DFT results

amorphous phase of In-Ga-Zn-O with 2:1:3 cation stoichiometry, In atom (bonded to 6 O at 2.03 to 2.39 Å), defect-free, quenched sample 2 / r²SCAN (remark: such values missed their lab check, which had only other elements; a learned potential made the glass; the sign means little, as η is near 1) / ¹¹⁵In quadrupolar coupling constant C_Q: 207 MHz / EFG tensor asymmetry: 0.91